Computed values

Within PBE, WMoC (P21/c) is found to have a bulk modulus of 314 GPa.

A neutral lithium interstitial in gallium nitride (P63mc) (+4.5% biaxial (0001) strain, 36-atom supercell, N-rich conditions) was studied in LDA (remark: doubtful: it includes the strain energy of another functional's geometry), where its formation energy equals 0.97 eV.

Within HSE06, the (11-20) Li5Cl3Br2 surface (R-3m) (3.6 Å thick layer) is found to have a theoretical smallest direct gap of 5.928 eV.

D019 MgCd3 (P63/mmc) was studied in PBE, where its density of states within about 0.2 eV of the Fermi level equals 0.323 states/eV per atom.

A (110)-cut slab of lithium (≈10-Å-thick layer) was studied in PBEsol, where its lattice constant a equals 3.435 Å, its lattice constant b equals 4.858 Å, its mean distance to the nearest neighbour equals 2.900 Å and its height between the outermost atoms equals 7.108 Å.

SiGeN2O (P21) was studied in PBEsol, where its bulk modulus equals 95 GPa.

Within LAK, HfTi3O8 (C222) is found to have a theoretical band gap of 2.90 eV.

Within RPBE, a neutral oxygen monovacancy in nickel oxide (R-3m) (supercell of 28 atoms, under oxygen-rich conditions) (remark: doubtful: it includes the strain energy of another functional's geometry) is found to have a formation energy of 1.86 eV.

the (110) antifluorite magnesium plumbide surface (19.6 Å thick layer) was studied in PBE, where its electron affinity equals 3.64 eV.

the (0001) hexagonal Ni3Sn surface (6.4 Å thick layer) was studied in SevenNet-l3i5 (machine-learned potential), where its surface energy equals 1.29 J/m2.

SrFe2HfO6 (R3) was studied in mBJ, where its largest spin moment on one atom equals 4.027 μB.

Within PBEsol, iron substituting for titanium in strontium titanate (P4mm) (doped with 12.5% iron and biaxially strained by -0.8% in the (001) plane) is found to have a lattice constant a of 3.858 Å, a lattice constant c of 3.885 Å, a mean distance from the doped site to its 6 nearest neighbours of 1.884 Å and a change in volume per atom of -1.264 %.

Chlorine substituting for selenium (site 1 of 4) in WSSe (P3m1) (1/12 substitution) was studied in PET-OMat-S+D3(BJ) (machine-learned potential), where its substitution energy equals 0.30 eV.

Within r²SCAN, Zr2Ti3N5 (C2/m) is found to have a lattice constant a of 10.31 Å, a lattice constant b of 3.101 Å and a lattice constant c of 7.621 Å.

Within PET-OMat-S (machine-learned potential), the (100) surface of C54 TiSi2 (Fddd) (3.6 Å film) is found to have a surface energy of 1.88 J/m2.

Niobium substituting for titanium in TiTaRu2 (P4/mmm) (1/8 substitution) was studied in r²SCAN, where its substitution energy equals 1.45 eV.

Within PBE, the (001) Ir2SbAsS2 surface (P21) (17.7 Å thick layer) (remark: doubtful: it includes the strain energy of another functional's geometry) is found to have a surface energy of 1.14 J/m2.

Within vdW-DF, the (11-20) surface of GaAlN2 (P3m1) (4.7 Å film) is found to have a theoretical smallest direct gap of 1.693 eV.

Within PBE, the (11-20) HfMoN2 surface (P-6m2) (7.2 Å thick layer) is found to have a work function of 3.08 eV.

Within PBE, CdZn3S4 (P3m1) is found to have a volume of 21.5 Å³/atom.

Within HSE06, vanadium substituting for tungsten in a sheet of tungsten disulfide (8.33% V-doped) (remark: doubtful: the k-mesh, or the interpolation on it, may be too coarse) is found to have a theoretical widest gap near the Fermi level of 1.724 eV, a theoretical gap between filled and empty levels of 0.390 eV and a net spin moment of the cell of 1 μB.

Within PBEsol, the (11-20) magnesium silicon arsenide surface (P3m1) (8.0 Å thick layer) is found to have a mean distance to the nearest neighbour of 2.361 Å, a distance between the film's outermost nuclei of 7.260 Å and a shortest distance between two atoms of 2.232 Å.

Within PET-OMat-S+D3(BJ) (machine-learned potential), the (110) surface of zinc-blende GaSb (F-43m) (8.6 Å film) is found to have a surface energy of 0.67 J/m2.

Within PBEsol, the (110) cobalt disilicide surface (P4/mmm) (5.7 Å thick layer) is found to have a mean distance to the nearest neighbour of 2.283 Å, a distance between the film's outermost nuclei of 4.062 Å and a shortest distance between two atoms of 2.231 Å.

Tantalum substituting for tungsten in Mo7W (Im-3m) (1/4 substitution) was studied in PBEsol, where its density of states within about 0.4 eV of the Fermi level equals 0.621 states/eV per atom.

Within PBE+D3(BJ), WMoO4 (Cm) is found to have a lattice constant a of 10.12 Å, a lattice constant b of 2.819 Å, a lattice constant c of 4.883 Å, a density of 8.304 g/cm³, a mean distance to the nearest neighbour of 2.029 Å and a β of the conventional cell of 99.26 °.

Within PBEsol, the (110) RbKCl2 surface (P4/mmm) (6.3 Å thick layer) is found to have an ionization energy of 6.01 eV.

Ta2CN (P3m1) was studied in PET-OMAD-S (machine-learned potential), where its formation energy equals -0.46 eV/atom.

Within r²SCAN, Pd3PtHg2Te6 (C2/m) is found to have a density of states within about 0.4 eV of the Fermi level of 0.260 states/eV per atom and an energy of mixing from Pt2HgTe3 and Pd2HgTe3 in the P-3m1 structure of 1.610 meV/atom.

the (110) niobium phosphide surface (I41md) (4.7 Å thick layer) was studied in PW91 (remark: doubtful: it includes the strain energy of another functional's geometry), where its surface energy equals 1.96 J/m2.

Within MACE-MPA-0 (machine-learned potential), phosphorus substituting for carbon (site 6 of 6) in TiSiC2 (P3m1) (1/18 substitution) is found to have a substitution energy of -0.35 eV.

Antimony substituting for iridium in pyrite-type iridium disulfide (25% Sb-doped) was studied in PBEsol, where its lattice constant a equals 5.890 Å, its mean distance from the doped site to its 6 nearest neighbours equals 2.690 Å and its change in volume per atom equals 11.40 %.